GGA-PBEsol gives Co6Cu(0 0 1) (C2/m, #12) (22.0 Å slab) a density of states within about 0.2 eV of the Fermi level of 1.029 states/eV per atom, a spin polarisation near the Fermi level of -69.67 % and a largest spin moment on one atom of 1.842 μB.